{"formula": "Zr5In2C3", "sg": "No. 166", "xc": "DFT-r2SCAN", "ε″ (interband, 3 eV)": 12, "ε″ (interband, 5 eV)": 9.4}
{"formula": "BaTe4O9", "sg": "No. 15", "xc": "DFT-r2SCAN", "single-crystal elastic constant C11 [GPa]": 49.9, "single-crystal elastic constant C12 [GPa]": 20.1, "single-crystal elastic constant C13 [GPa]": 11.0, "single-crystal elastic constant C22 [GPa]": 55.9, "single-crystal elastic constant C23 [GPa]": 16.0, "single-crystal elastic constant C33 [GPa]": 122}
{"formula": "Rb3Ag2UCl9", "sg": "C2/m", "xc": "DFT-HSE06", "size of the largest magnetic moment inside any uranium atomic sphere [Bohr magnetons]": 1.88}
{"formula": "SrCa2Ge6", "sg": "No. 191", "xc": "DFT-r2SCAN", "ε″ (interband, 3 eV)": 8.0, "ε″ (interband, 5 eV)": 7.1}